DFT results

## AuZr2 (#139)
DFT-LDA results
lowest zone-center optical phonon frequency (negative if imaginary): 94.78 1/cm

## C5GeSn6 (#25)
PET-OMAD-S (machine-learned potential) results
lowest zone-center optical phonon frequency (negative if imaginary): 64.70 1/cm

## Co2NiSi6 (#139), (001) plane strained biaxially by +2.4%, remaining dimensions unchanged
GGA-PBE results
lowest zone-center optical phonon frequency (negative if imaginary): 130.1 1/cm

## ordered Au3Sn0.5Ge0.5 (#25)
PET-OMAD-S (machine-learned potential) results
lowest zone-center optical phonon frequency (negative if imaginary): 40.85 1/cm